CuMn₂Zr₃ in P4/mmm; r2SCAN meta-GGA; formation energy per atom: -0.06 eV per atom